Simulation summary

| crystal | method | remark | thermochemical threshold energy at 0 K [eV] |
|---|---|---|---|
| gas-phase dissociative ionization e⁻ + P(tBu)Cl2 → P(tBu)Cl + Cl⁺ + 2 e⁻ | r²SCAN-D4//ωB97X-D3(BJ) | not checked against measurements | 16.46 |
| electron-induced dipolar dissociation of gaseous SnF4(CO) into F⁻ and SnF3(CO)⁺ | ωB97M-V//ωB97X-D3(BJ) | not checked against measurements | 10.16 |
| the gas-phase ion-pair formation e⁻ + RuHF3 → RuF3⁺ + H⁻ + e⁻ | ωB97M-V//ωB97X-D3(BJ) | not checked against measurements; a ground state's spin is unsure | 12.26 |
| the gas-phase dissociative electron attachment e⁻ + LaMeCl2 → LaMeCl⁻ + Cl | ωB97M-V//ωB97X-D3(BJ) | not checked against measurements | 4.37 |